Simulation summary

## the third transition state in the aqueous cleavage of the B-O bond of B(OH)2-OSi(OH)3 (a cluster model of borosilicate glass) by acid hydrolysis with H3O⁺, 4 further explicit waters, etchant at 1 mol/L, associative path; at this point: B-O breaks and H transfer
ωB97M-V/SMD//B3LYP-D4 results
Wiberg index of the scissile B–O bond to the leaving group: 0.35
IAO charge on the central B atom: 0.94 e
partial charge on the leaving oxygen from intrinsic atomic orbital analysis: -0.81 e

## first transition state in the aqueous cleavage of the B-O bond of B(OH)2-OSi(OH)3 (a cluster model of borosilicate glass) by H3PO4, 6 further explicit waters, etchant at 1 mol/L, associative path; at this point: B-O forms and H transfer
ωB97M-V/SMD//B3LYP-D4 results
Wiberg index of the scissile B–O bond to the leaving group: 0.88
IAO charge on the central B atom: 0.90 e
partial charge on the leaving oxygen from intrinsic atomic orbital analysis: -0.88 e
Wiberg index for the partially formed B-O bond: 0.29

## intermediate in the aqueous cleavage of the B-O bond of B(OH)2-OSi(OH)3 (a cluster model of borosilicate glass) by F⁻, 6 further explicit waters, etchant at 1 mol/L, associative path; at this point: adduct
ωB97M-V/SMD//B3LYP-D4 results
Wiberg index of the scissile B–O bond to the leaving group: 0.79
IAO charge on the central B atom: 0.92 e
partial charge on the leaving oxygen from intrinsic atomic orbital analysis: -0.91 e
Wiberg bond index of the newly formed B–F bond: 0.64

## first transition state in the aqueous cleavage of the B-O bond of B(OH)2-OSi(OH)3 (a cluster model of borosilicate glass) by HF, 6 further explicit waters, etchant at 1 mol/L, associative path; at this point: B-F forms and H transfer
ωB97M-V/SMD//B3LYP-D4 results
Wiberg index of the scissile B–O bond to the leaving group: 0.85
IAO charge on the central B atom: 0.91 e
partial charge on the leaving oxygen from intrinsic atomic orbital analysis: -0.88 e
Wiberg index for the partially formed B-F bond: 0.27